cubic Y2O3 (Ia-3), vacancy of O, in its lowest form at each charge
functional: DD-r2SCAN
remark: not checked against measurements
minimum principal component of the elastic dipole tensor for q = 0 (positive = expansive): 0.6 eV
middle principal value of the elastic dipole tensor P_ij at q = 0 (positive = expands the crystal): 1.6 eV
largest principal value of the elastic dipole tensor in charge state 0 (positive for lattice expansion): 2.1 eV

zircon-type ZrSiO4, Cu_i, in the lowest-energy configuration along its migration path
functional: HSE
remark: not checked against measurements
lowest diagonal component of the elastic dipole tensor in its principal axes, for charge state +1 and a Fermi level at the valence band edge (positive if it swells the crystal): 6.4 eV
middle of the three eigenvalues of the elastic dipole P, charge state q = +1, Fermi level pinned at the VBM, P > 0 for expansion: 11.1 eV
P_max(q = +1, E_F = E_VBM), largest eigenvalue of the elastic dipole tensor (positive = expansion): 13.0 eV

fcc iridium (Fm-3m, #225), Sn_Ir-V_Ir, in the lowest-energy configuration along its migration path
functional: r²SCAN
remark: the same calculation in PBEsol missed its lab check
lowest principal elastic dipole moment (positive sign: defect expands the lattice): -4.1 eV
second-largest principal component of the elastic dipole tensor (positive if the defect expands the lattice): 0.1 eV
largest eigenvalue of the defect force-dipole tensor (positive when the defect expands the lattice): 0.9 eV

wurtzite GaN (P63mc), interstitial Zr, in the lowest form on its migration path
functional: r²SCAN
remark: a rival form or path lies close; a doubtful electronic state; not checked against measurements
lowest diagonal component of the elastic dipole tensor in its principal axes, for charge state +2 and a Fermi level at the valence band edge (positive if it swells the crystal): 27.1 eV
middle of the three eigenvalues of the elastic dipole P, charge state q = +2, Fermi level pinned at the VBM, P > 0 for expansion: 33.0 eV
P_max(q = +2, E_F = E_VBM), largest eigenvalue of the elastic dipole tensor (positive = expansion): 34.1 eV

monoclinic hafnium dioxide (P21/c, #14), Al_Hf-N_O, lowest-energy structure taken separately for each charge
functional: r²SCAN
remark: not checked against measurements
lowest diagonal component of the elastic dipole tensor in its principal axes, for charge state +2 and a Fermi level at the valence band edge (positive if it swells the crystal): -7.3 eV
middle of the three eigenvalues of the elastic dipole P, charge state q = +2, Fermi level pinned at the VBM, P > 0 for expansion: 1.3 eV
P_max(q = +2, E_F = E_VBM), largest eigenvalue of the elastic dipole tensor (positive = expansion): 3.8 eV

α-quartz germanium oxide (P3121, #152), As_i, in the lowest-energy configuration along its migration path
functional: r²SCAN
remark: a rival form or path lies close; not checked against measurements
lowest diagonal component of the elastic dipole tensor in its principal axes, for charge state +3 and a Fermi level at the valence band edge (positive if it swells the crystal): -0.8 eV
middle of the three eigenvalues of the elastic dipole P, charge state q = +3, Fermi level pinned at the VBM, P > 0 for expansion: 0.5 eV
P_max(q = +3, E_F = E_VBM), largest eigenvalue of the elastic dipole tensor (positive = expansion): 9.6 eV

wurtzite ZnO (P63mc), As on Zn's site, in its lowest form at each charge
functional: DD-r2SCAN
remark: not checked against measurements
lowest diagonal component of the elastic dipole tensor in its principal axes, for charge state +1 and a Fermi level at the valence band edge (positive if it swells the crystal): 5.2 eV
middle of the three eigenvalues of the elastic dipole P, charge state q = +1, Fermi level pinned at the VBM, P > 0 for expansion: 5.2 eV
P_max(q = +1, E_F = E_VBM), largest eigenvalue of the elastic dipole tensor (positive = expansion): 10.2 eV

α-quartz silicon dioxide, F_O-V_Si, lowest-energy structure taken separately for each charge
functional: HSE
remark: the supercell may bias an open shell's anisotropy; not checked against measurements
minimum principal component of the elastic dipole tensor for q = 0 (positive = expansive): -15.1 eV
middle principal value of the elastic dipole tensor P_ij at q = 0 (positive = expands the crystal): 4.9 eV
largest principal value of the elastic dipole tensor in charge state 0 (positive for lattice expansion): 9.0 eV

C (Fd-3m), interstitial Zr, in the lowest form on its migration path
functional: GGA-PBEsol
remark: depends on the cell's size; the same calculation in r2SCAN missed its lab check
minimum principal component of the elastic dipole tensor for q = 0 (positive = expansive): 48.9 eV
middle principal value of the elastic dipole tensor P_ij at q = 0 (positive = expands the crystal): 61.6 eV
largest principal value of the elastic dipole tensor in charge state 0 (positive for lattice expansion): 117.7 eV

2H-aluminium nitride, Sr_Al, lowest-energy structure taken separately for each charge
functional: HSE
remark: not checked against measurements
lowest diagonal component of the elastic dipole tensor in its principal axes, for charge state +1 and a Fermi level at the valence band edge (positive if it swells the crystal): 18.3 eV
middle of the three eigenvalues of the elastic dipole P, charge state q = +1, Fermi level pinned at the VBM, P > 0 for expansion: 19.1 eV
P_max(q = +1, E_F = E_VBM), largest eigenvalue of the elastic dipole tensor (positive = expansion): 26.2 eV

hafnium zirconate (HfZrO4) (Pc, #7), Ta_i, ordered alloy, at the energy minimum of the migration path
functional: HSE
remark: a rival form or path lies close; the supercell may bias an open shell's anisotropy; not checked against measurements
lowest diagonal component of the elastic dipole tensor in its principal axes, for charge state +2 and a Fermi level at the valence band edge (positive if it swells the crystal): 18.9 eV
middle of the three eigenvalues of the elastic dipole P, charge state q = +2, Fermi level pinned at the VBM, P > 0 for expansion: 25.1 eV
P_max(q = +2, E_F = E_VBM), largest eigenvalue of the elastic dipole tensor (positive = expansion): 29.2 eV

fcc metallic rhodium, Pd_Rh-V_Rh, in the lowest-energy configuration along its migration path
functional: r²SCAN
remark: a rival form or path lies close; the same calculation in PBEsol missed its lab check
lowest principal elastic dipole moment (positive sign: defect expands the lattice): -6.9 eV
second-largest principal component of the elastic dipole tensor (positive if the defect expands the lattice): -6.7 eV
largest eigenvalue of the defect force-dipole tensor (positive when the defect expands the lattice): -6.3 eV

B1 magnesia, Al_Mg-H_i, lowest-energy structure taken separately for each charge
functional: r²SCAN
remark: not checked against measurements
minimum principal component of the elastic dipole tensor for q = 0 (positive = expansive): 4.0 eV
middle principal value of the elastic dipole tensor P_ij at q = 0 (positive = expands the crystal): 5.6 eV
largest principal value of the elastic dipole tensor in charge state 0 (positive for lattice expansion): 11.5 eV

β-trisilicon tetranitride, Zn_Si, lowest-energy structure taken separately for each charge
functional: DD-r2SCAN
remark: the supercell may bias an open shell's anisotropy; not checked against measurements
minimum principal component of the elastic dipole tensor for q = 0 (positive = expansive): 10.2 eV
middle principal value of the elastic dipole tensor P_ij at q = 0 (positive = expands the crystal): 14.8 eV
largest principal value of the elastic dipole tensor in charge state 0 (positive for lattice expansion): 21.2 eV

4H-SiC (P63mc), F on C's site next to P on C's site, in its lowest form at each charge
functional: r²SCAN
remark: not checked against measurements
minimum principal component of the elastic dipole tensor for q = 0 (positive = expansive): 3.3 eV
middle principal value of the elastic dipole tensor P_ij at q = 0 (positive = expands the crystal): 22.0 eV
largest principal value of the elastic dipole tensor in charge state 0 (positive for lattice expansion): 48.1 eV

CuAu-I ordered InGaAs2, Ag_i, ordered alloy, at the energy minimum of the migration path
functional: r²SCAN
remark: a rival form or path lies close; not checked against measurements
lowest diagonal component of the elastic dipole tensor in its principal axes, for charge state +1 and a Fermi level at the valence band edge (positive if it swells the crystal): 4.1 eV
middle of the three eigenvalues of the elastic dipole P, charge state q = +1, Fermi level pinned at the VBM, P > 0 for expansion: 7.6 eV
P_max(q = +1, E_F = E_VBM), largest eigenvalue of the elastic dipole tensor (positive = expansion): 7.6 eV

indium gallium zinc oxide (InGaZnO4) (P2/m, #10), Al_Zn-V_Zn, cation-ordered phase, lowest-total-energy configuration at each defect charge
functional: DD-r2SCAN
remark: not checked against measurements
lowest diagonal component of the elastic dipole tensor in its principal axes, for charge state -1 and a Fermi level at the valence band edge (positive if it swells the crystal): -10.3 eV
middle of the three eigenvalues of the elastic dipole P, charge state q = -1, Fermi level pinned at the VBM, P > 0 for expansion: -6.5 eV
P_max(q = -1, E_F = E_VBM), largest eigenvalue of the elastic dipole tensor (positive = expansion): -5.6 eV

diamond cubic Si (Fd-3m), B on Si's site next to Te on Si's site, in its lowest form at each charge
functional: DD-r2SCAN
minimum principal component of the elastic dipole tensor for q = 0 (positive = expansive): -3.5 eV
middle principal value of the elastic dipole tensor P_ij at q = 0 (positive = expands the crystal): -3.5 eV
largest principal value of the elastic dipole tensor in charge state 0 (positive for lattice expansion): -1.4 eV

zinc-blende SiGe (F-43m, #216), B_Ge-O_i, ordered alloy, lowest-energy configuration for each charge state
functional: HSE
remark: not checked against measurements
lowest diagonal component of the elastic dipole tensor in its principal axes, for charge state -1 and a Fermi level at the valence band edge (positive if it swells the crystal): -7.9 eV
middle of the three eigenvalues of the elastic dipole P, charge state q = -1, Fermi level pinned at the VBM, P > 0 for expansion: -7.9 eV
P_max(q = -1, E_F = E_VBM), largest eigenvalue of the elastic dipole tensor (positive = expansion): 8.0 eV

cassiterite (stannic oxide), Mn_Sn, lowest-energy structure taken separately for each charge
functional: r²SCAN
remark: the supercell may bias an open shell's anisotropy; not checked against measurements
lowest diagonal component of the elastic dipole tensor in its principal axes, for charge state -1 and a Fermi level at the valence band edge (positive if it swells the crystal): -7.9 eV
middle of the three eigenvalues of the elastic dipole P, charge state q = -1, Fermi level pinned at the VBM, P > 0 for expansion: -1.2 eV
P_max(q = -1, E_F = E_VBM), largest eigenvalue of the elastic dipole tensor (positive = expansion): -0.8 eV

cubic indium sesquioxide, Cl_O, lowest-energy structure taken separately for each charge
functional: HSE
remark: not checked against measurements
lowest diagonal component of the elastic dipole tensor in its principal axes, for charge state +1 and a Fermi level at the valence band edge (positive if it swells the crystal): 8.8 eV
middle of the three eigenvalues of the elastic dipole P, charge state q = +1, Fermi level pinned at the VBM, P > 0 for expansion: 11.5 eV
P_max(q = +1, E_F = E_VBM), largest eigenvalue of the elastic dipole tensor (positive = expansion): 18.6 eV

monoclinic zirconium oxide (P21/c, #14), S_O, lowest-energy structure taken separately for each charge
functional: HSE
remark: not checked against measurements
lowest diagonal component of the elastic dipole tensor in its principal axes, for charge state +2 and a Fermi level at the valence band edge (positive if it swells the crystal): 5.9 eV
middle of the three eigenvalues of the elastic dipole P, charge state q = +2, Fermi level pinned at the VBM, P > 0 for expansion: 11.0 eV
P_max(q = +2, E_F = E_VBM), largest eigenvalue of the elastic dipole tensor (positive = expansion): 17.7 eV

anatase (titania), Cu_Ti, lowest-energy structure taken separately for each charge
functional: HSE
remark: the supercell may bias an open shell's anisotropy; not checked against measurements
lowest diagonal component of the elastic dipole tensor in its principal axes, for charge state -2 and a Fermi level at the valence band edge (positive if it swells the crystal): 2.7 eV
middle of the three eigenvalues of the elastic dipole P, charge state q = -2, Fermi level pinned at the VBM, P > 0 for expansion: 6.8 eV
P_max(q = -2, E_F = E_VBM), largest eigenvalue of the elastic dipole tensor (positive = expansion): 6.8 eV

β-gallia (C2/m, #12), N_O, lowest-energy structure taken separately for each charge
functional: HSE
remark: not checked against measurements
lowest diagonal component of the elastic dipole tensor in its principal axes, for charge state -1 and a Fermi level at the valence band edge (positive if it swells the crystal): 3.5 eV
middle of the three eigenvalues of the elastic dipole P, charge state q = -1, Fermi level pinned at the VBM, P > 0 for expansion: 3.7 eV
P_max(q = -1, E_F = E_VBM), largest eigenvalue of the elastic dipole tensor (positive = expansion): 5.1 eV